DFT results

[r2SCAN] monoclinic HfO2 (P21/c), interstitial H next to interstitial O, net spin 0 μB at charge +1 and 1 μB at charge 0, in a metastable form at charge 0 (remark: one charge is never the lowest (negative U); from an extrapolated curve; such values missed their lab check): E(q = +1, Req of q = 0) − E(q = +1, Req of q = +1) = 2.35 eV, Huang–Rhys factor in charge state +1, starting from the geometry of charge state 0 = 52, E(q = 0, Req of q = +1) − E(q = 0, Req of q = 0) = 3.50 eV, Huang–Rhys factor in charge state 0, starting from the geometry of charge state +1 = 110